DFT results

- tetragonal GaAl4As4Sb [I-4m2, No. 119]: SCAN electron effective mass m* 0.14 m0
- rhombohedral CsBrF2 [R-3m, No. 166]: SOGGA (remark: without LO-TO splitting) ω_max(Γ) 457 cm⁻¹
- trigonal Zn7BeSe7Te [P3m1, No. 156]: PET-OMAD-S (machine-learned potential) K0 62 GPa
- trigonal Hg2ZnSeTe2 [P3m1, No. 156]: PBE0 computed minimum vertical band gap 0.669 eV
- Ag2UO4 [Cmmm]: MACE-MPA-0 (machine-learned potential) lowest zone-centre optic mode frequency (negative when imaginary) -43.63 cm⁻¹
- Y2GaAlN4 [C2/m]: HSE06 computed minimum vertical band gap 2.766 eV
- LuAlO3 [R3m]: HSE06 computed minimum vertical band gap 6.264 eV, direction-averaged hole mass mh (harmonic mean) 0.831 m0, median photon energy of the optical transitions 11.61 eV
- Cd2Hg8Se3STe6 [Pm]: r2SCAN length of lattice vector a 7.841 Å, cell parameter along the b axis 4.527 Å, lattice parameter c 18.62 Å, ρ_calc 7.268 g cm⁻³, avg. NN distance rNN 2.732 Å, conventional-cell β 98.05 °
- tetragonal VBAsO [P4/nmm, No. 129]: r2SCAN length of lattice vector a 3.566 Å, lattice parameter c 8.706 Å, ρ_calc 4.581 g cm⁻³, avg. NN distance rNN 2.088 Å
- tetragonal SrTiSb [I4/mmm, No. 139]: r2SCAN V/N 27.7 Å^3/atom
- RbCuWO4 [I-4], -3% biaxial strain in the (001) plane: CHGNet 0.3.0 (machine-learned potential) V/N 20.0 Å^3/atom
- AuGeSb [F-43m], +1% uniaxial strain along [110]: HSE12s computed Eg 0.00 eV